Calculated properties

According to binary-encounter-Bethe (BEB) theory on G0W0 levels//ωB97X-D3(BJ), gaseous HfCpH3 (name: (cyclopentadienyl)trihydridohafnium) (remark: not checked against measurements) has a k<sub>iz</sub> (Maxwellian, T<sub>e</sub> = 2 eV) of 6.5e-16 m³/s, a k<sub>iz</sub> (Maxwellian, T<sub>e</sub> = 3 eV) of 4.9e-15 m³/s, a k<sub>iz</sub> (Maxwellian, T<sub>e</sub> = 5 eV) of 2.9e-14 m³/s and a k<sub>iz</sub> (Maxwellian, T<sub>e</sub> = 10 eV) of 1.4e-13 m³/s. At the binary-encounter-Bethe (BEB) theory on G0W0 levels//ωB97X-D3(BJ) level, gaseous MoCp2H2 (name: bis(cyclopentadienyl)dihydridomolybdenum) (remark: not checked against measurements) shows a k<sub>iz</sub> (Maxwellian, T<sub>e</sub> = 2 eV) of 2.4e-15 m³/s, a k<sub>iz</sub> (Maxwellian, T<sub>e</sub> = 3 eV) of 1.3e-14 m³/s, a k<sub>iz</sub> (Maxwellian, T<sub>e</sub> = 5 eV) of 6.2e-14 m³/s and a k<sub>iz</sub> (Maxwellian, T<sub>e</sub> = 10 eV) of 2.6e-13 m³/s. At the binary-encounter-Bethe (BEB) theory on Hartree-Fock orbitals with an ωB97M-V threshold level, gaseous Sc(OEt)3 (name: triethoxoscandium) (remark: not checked against measurements) shows a k<sub>iz</sub> (Maxwellian, T<sub>e</sub> = 2 eV) of 3.8e-16 m³/s, a k<sub>iz</sub> (Maxwellian, T<sub>e</sub> = 3 eV) of 3.5e-15 m³/s, a k<sub>iz</sub> (Maxwellian, T<sub>e</sub> = 5 eV) of 2.5e-14 m³/s and a k<sub>iz</sub> (Maxwellian, T<sub>e</sub> = 10 eV) of 1.5e-13 m³/s. According to binary-encounter-Bethe (BEB) theory on G0W0 levels//ωB97X-D3(BJ), gaseous CH3CF2 (name: 1,1-difluoroethyl radical) (remark: not checked against measurements) has a k<sub>iz</sub> (Maxwellian, T<sub>e</sub> = 2 eV) of 7.3e-17 m³/s, a k<sub>iz</sub> (Maxwellian, T<sub>e</sub> = 3 eV) of 6.4e-16 m³/s, a k<sub>iz</sub> (Maxwellian, T<sub>e</sub> = 5 eV) of 5.1e-15 m³/s and a k<sub>iz</sub> (Maxwellian, T<sub>e</sub> = 10 eV) of 3.4e-14 m³/s.